With r2SCAN+rVV10 shifted to the HSE06 gap, we obtain for C6H10N18O4 [P21/c] an index of refraction at 7° to the a-axis for a wavelength of 589 nm of 1.78, a refractive index nb at 589 nm of 1.98 and a 589 nm index of refraction with vibration direction nearly normal to (001) of 2.00.

With r2SCAN+U shifted to the HSE06 gap, we obtain for W2CrRbO8 [P-3m1] a no(589 nm) of 1.84 and a c-axis refractive index at 589 nm of 1.85.

Calculations on LaPb2KSe4 [P2/m] with r2SCAN+rVV10 shifted to the HSE06 gap yield a refractive index at 589 nm at 53° to the c axis of 3.15, a refractive index nb at 589 nm of 3.24 and an index of refraction at 34° to the a-axis for a wavelength of 589 nm of 3.37.

With r2SCAN+rVV10 shifted to the HSE06 gap, we obtain for BiSr2BaNa3As2 [Amm2] an index of refraction for a-polarized light (589 nm) of 3.41, a refractive index nb at 589 nm of 3.86 and a c-axis refractive index at 589 nm of 3.74.